DFT results

formula & space group & system & functional & result \\
\hline
ordered Mg₀.₇₅Cd₀.₂₅O & Pm3̄m & on the lattice of Mg3ZnO4 & PBE & average nearest-neighbor distance 2.136 Å; ⟨dNN⟩ (Cd site, 6-fold coordination) 2.136 Å \\
Mo₃Al & Fm3̄m & - & EAM (force field) & bulk modulus 172 GPa \\